* LaRu3B2 (P6/mmm): DFT-PBE formation enthalpy -0.40 eV atom⁻¹
* TlAuSe (Cmme): r2SCAN+rVV10 formation enthalpy -0.24 eV atom⁻¹
* Na4Li(CN)(CN2)2 (I4mm): DFT (r2SCAN) formation enthalpy -0.55 eV atom⁻¹
* Mn2NiAl (P4mm): r2SCAN+rVV10 formation enthalpy -0.32 eV atom⁻¹
* Sc3Ni2GaAl3 (P-6): DFT (r2SCAN) formation enthalpy -0.69 eV atom⁻¹
* NaAuBr4 (P-1): r2SCAN+rVV10 formation enthalpy -0.73 eV atom⁻¹
* NbMo2O6 (P4_2/mnm): DFT (r2SCAN) formation enthalpy -2.30 eV atom⁻¹
* Li4NbSe2Cl3 (R-3m): r2SCAN+rVV10 formation enthalpy -1.77 eV atom⁻¹
* MnFeF5 (Cc): r2SCAN+U formation enthalpy -2.73 eV atom⁻¹
* Na2Fe2Se3S (C2): r2SCAN+rVV10 formation enthalpy -0.77 eV atom⁻¹
* SrMg2Bi2 (P-3m1): r2SCAN+rVV10 formation enthalpy -0.75 eV atom⁻¹
* MgFeTi4O10 (Amm2): r2SCAN+U formation enthalpy -3.06 eV atom⁻¹
* La2Be3Si3N8 (P3): DFT-PBE formation enthalpy -1.22 eV atom⁻¹
* K4Sb3AsO12 (R-3m): DFT (r2SCAN) formation enthalpy -1.68 eV atom⁻¹
* LaBiO2Cl2 (P4/nmm): r2SCANh formation enthalpy -2.43 eV atom⁻¹
* BaBeO2 (Cmce): DFT (r2SCAN) formation enthalpy -2.92 eV atom⁻¹
* Cs2GeIF5 (P2): r2SCANh formation enthalpy -2.62 eV atom⁻¹
* SnNb3S6 (P-31m): DFT (r2SCAN) formation enthalpy -1.10 eV atom⁻¹
* WMn (Pm-3m): DFT (r2SCAN) formation enthalpy 0.27 eV atom⁻¹
* MnFeCoNi (P4mm): DFT (r2SCAN) formation enthalpy -0.20 eV atom⁻¹
* UNi2Ge2 (I4/mmm): DFT-PBEsol formation enthalpy -0.39 eV atom⁻¹
* Cs3NiO2(O2) (P-1): r2SCAN+U formation enthalpy -1.18 eV atom⁻¹
* MgFe(OH)4 (P-3m1): r2SCAN+rVV10 formation enthalpy -1.52 eV atom⁻¹
* KNa2Cd3P3 (P63/mcm): DFT (r2SCAN) formation enthalpy -0.41 eV atom⁻¹